Simulation summary

r2SCAN predicts that hexagonal ordered Sn0.5Ge0.5 (P6_3mc) (remark: doubtful) has a N(E) within ~0.2 eV of E_F of 0.013 states/eV per atom.